DFT results

the gas-phase reaction SiF3I → SiF3 + I
functional: CCSD(T)//PBE0-D3(BJ)
298 K enthalpy of reaction: 328.5 kJ mol⁻¹

gas-phase ligand exchange Ir(acac)(CO)2 + Si2H6 → IrH(CO)2 + CH3C(O)CHC(CH3)OSiH2SiH3, acac: acetylacetonate
functional: ωB97X-D3(BJ)
length of the newly formed Ir–H bond in the first product: 1.54 Å
Mayer bond order (MBO) of the newly formed Ir–H bond in the first product: 0.97
Ir Hirshfeld charge (first product): -0.01 e
newly formed Si–O bond distance in product 2: 1.70 Å
Si-O Mayer BO (bond formed, product 2): 1.09
Hirshfeld partial charge on Si at the reaction center of the second product: 0.28 e

bcc Mo(110) / Pmmn Cu3Al(100) junction, bottom layer named first, 10:3 surface-cell coincidence, residual strain ≤ 1.1%, close-packed rows at 5° to those of the preceding crystal
functional: PBEsol + Landauer transport
remark: the same calculation in r2SCAN missed its lab check on sharp joins of pure metals; an idealized interface
ASR (area-specific resistance): 1.52 fΩ m²
mean electron reflectivity seen from the lower Mo: 65.9 %
mean electron reflection probability for incidence from the upper Cu3Al: 60.7 %
ballistic Landauer conductance per unit area: 0.4167 ×10¹⁵ S/m²

gas-phase dissociative ionization e⁻ + SiMe2(OSiMe3)2 → CH3Si(O)(CH3)OSi(CH3)3⁺ (rearranged) + SiMe3 + 2 e⁻, parent molecule: octamethyltrisiloxane
functional: PBE0-D3(BJ)//ωB97X-D3(BJ)
remark: not checked against measurements
0 K thermochemical limit for the reaction: 11.45 eV

gas-phase reaction SnCl3(NC4H8) → SnCl3 + NC4H8, NC4H8: pyrrolidino
functional: r2SCAN-D4//PBE0-D3(BJ)
remark: not checked against measurements
ΔH_diss(298 K) of the bond: 208.1 kJ mol⁻¹

La-doped wurtzite Al0.75Sc0.25N with La on 8.33% of cation sites, (0001) growth plane, +1% biaxial strain, one quasi-random Al32Sc12La4N48 simulation cell, free of domain walls
functional: DFT-PBEsol
remark: the same calculation in r2SCAN+rVV10 missed its lab check
effective piezoelectric coefficient d33,f of a clamped film along the film normal: 13.82 pm/V

2×1-reconstructed Si(001), otherwise H-terminated, reaction SiH2Cl* + H* → SiH2* + HCl(g) (elimination from an adsorbed fragment; the group's Cl leaves with the other site's H, and its Si atom bonds to that site) at the two atoms of one dimer (Si-SiH2Cl and Si-H), surface supercell of 2.36 nm²
functional: r2SCAN+rVV10
bond distance of the new Si-Si bond in the product state: 2.32 Å

gaseous Fe(acac)2⁺, sextet, cation of: bis(acetylacetonato)iron
functional: ωB97M-V//ωB97X-D3(BJ)
electronic energy of the S = 3/2 state relative to the S = 5/2 state: 0.29 eV

amorphous InGaZnO4, Ga atom (bonded to 4 O; 3.57 Å from the defect) at an O vacancy (charge 0; the missing O was bonded to 1 Ga and 2 Zn; nearest metals Ga at 1.5 Å, Zn at 1.5 Å, Zn at 2.2 Å, Ga at 3.2 Å and Ga at 3.6 Å)
functional: DFT-r2SCAN
remark: not checked against measurements; a learned potential made the glass; with the core hole its sign may differ
ΔE_B(Ga 1s, initial state) with respect to the pristine-film Ga average: -0.08 eV
ΔE_B(Ga 1s, initial state) with respect to the same site in the defect-free cell: 0.12 eV

non-crystalline In-Zn oxide of metal composition In:Zn = 1:3, In atom (bonded to 6 O; 3.43 Å from the defect) at interstitial H (charge -1; as H on metal; nearest metals Zn at 1.8 Å, Zn at 1.9 Å, In at 2.1 Å, Zn at 2.9 Å and Zn at 3.0 Å)
functional: LAK on r2SCAN geometries
remark: such values missed their lab check, which had only other elements; a learned potential made the glass; usually not the lowest form at this charge; the sign means little, as η is near 1
C_Q (e²qQ/h) of ¹¹⁵In: 162 MHz

AlH3/γ-TiAl(110) (Al-terminated)
functional: detailed balance with unit sticking on optB88-vdW//rev-vdW-DF2
remark: the same calculation in rev-vdW-DF2 missed its lab check on binding energies
log10 of the desorption rate constant in s⁻¹ at 200 °C: -3.4
log10 of the desorption rate constant in s⁻¹ at 300 °C: 0.0
log10 of the desorption rate constant in s⁻¹ at 400 °C: 2.4

activated complex through which Zn(C2H5)2 and Si2H6 exchange ligands in the gas phase to form ZnH(C2H5) and CH3CH2SiH2SiH3, singlet-state reaction
functional: ωB97X-D3(BJ)
absolute value of the imaginary frequency: 354 cm^-1
r(Zn–Si) for the extra bond linking the two reactants: 2.45 Å
Mayer bond order of the additional Zn–Si bond between the two reactants: 0.36
sum of Hirshfeld atomic charges Σq over the fragment from reactant 1: 0.11 e